Crystal	System	Functional	Remark	d_min(Ru–X), X = any neighbouring atom [Å]
added Ru atom in a-SiCN:H (H content 39 at.%)	charge +1, mean over cells' lowest sites	r²SCAN	this method missed its lab check; the glass is a bond-switching model	1.65
amorphous HfAl2O5 with one added Ru atom	charge -1, mean over cells' lowest sites	r²SCAN	this method missed its lab check; a learned potential made the glass	2.02